crystal  system  method  remark  initial-state part of the Mo 3d5/2 shift (relative to Mo bonded to 2 O and 2 Cl in gaseous MoO2Cl2) [eV]
unpassivated silicon (100) in the p(2×2) tilted-dimer structure  Mo atom (in ClMoO2; bonded to 2 O and Cl, and to Si of the surface) of reacted MoO2Cl2 (split into ClMoO2 (on Si) and Cl (on Si)), surface coverage 0.85 nm⁻²  r²SCAN ΔSCF on r²SCAN+rVV10 geometries  not checked against measurements; other products may be lower; about the mean of a spin-split line; less sure for a transition metal in a compound  -2.14